A Sn-for-In substitution in tetragonal BeInAlSe4 in I-4, no. 82 (1 out of 8) was studied in r2SCAN meta-GGA, where its lattice parameter along the a axis equals 5.650 angstrom, its cell parameter along the c axis equals 10.71 angstrom, its mean distance between the dopant and its 4 nearest neighbours equals 2.702 angstrom and its change in cell volume per atom equals 0.622 %.
A Sr-for-Y substitution (site 1 of 3) in monoclinic Y3Sc2InN6 in C2, no. 5 (1 out of 9) was studied in AM05 (remark: doubtful: it includes the strain energy of another functional's geometry), where its substitution energy equals 3.8 eV.
Within optPBE-vdW, BaSnZnSb2 in Cc is found to have a density of states within about 0.4 eV of the Fermi energy of 0.146 states/eV per atom.
Sr substituting for Rb in Rb2PtH6 in Fm-3m (1 in 16) was studied in r2SCAN meta-GGA, where its lattice parameter along the a axis equals 8.420 angstrom, its mean distance between the dopant and its 12 nearest neighbours equals 2.796 angstrom and its change in cell volume per atom equals -2.655 %.
Within r2SCAN+D3(BJ)-ATM, a N-for-S substitution (site 8 of 8) in triclinic ordered Hf0.5Zr0.25Ti0.25S2 in P1, no. 1 (1 out of 16) is found to have a calculated largest spacing between adjacent energy levels near the Fermi level of 0.563 eV and a calculated ε(lowest unoccupied) − ε(highest occupied) of 0.000 eV.
Within DFT (PBEsol), a (100)-oriented film of Ir8Rh (~8 Å slab cut parallel to {110} of the cubic parent structure, with Ni occupying the outermost Ir sites) is found to have a density of states within about 0.2 eV of the Fermi energy of 1.494 states/eV per atom, a spin polarization P close to the Fermi level of -5.72 % and a largest atomic spin magnetic moment of 0.438 Bohr magnetons.
orthorhombic Pt16Au2Ag9 in Imm2, no. 44 (dopants on nearby sites) was studied in HSE06 hybrid DFT, where its density of states within about 0.4 eV of the Fermi energy equals 0.608 states/eV per atom.
A S-for-P substitution (site 6 of 6) in orthorhombic In4Ga3P6As in Imm2, no. 44 (1 out of 12) was studied in AM05 (remark: doubtful: it includes the strain energy of another functional's geometry), where its substitution energy equals 0.4 eV.
Within HSE06 hybrid DFT, the neutral Li interstitial in tetragonal ordered Mg0.125Zn0.875O in I-42m, no. 121 (32-atom supercell, referenced to the pure elements) (remark: doubtful: it includes the strain energy of another functional's geometry) is found to have a formation energy of 0.2 eV.
Within DFT (PBEsol), tetragonal BaPdSn3(100) in I4mm, no. 107 (7.3 Å thin film) is found to have a surface energy σ of 0.7 J/m^2.
rhombohedral Cs3Rb2AuBi2(10-10) in R-3m, no. 166 (5.5 Å thin film) was studied in HISS, where its CBM depth below vacuum equals 1.7 eV.
rhombohedral BaIrGa2(11-20) in R-3m, no. 166 (6.4 Å thin film) was studied in HSE06 hybrid DFT, where its work function equals 3.2 eV.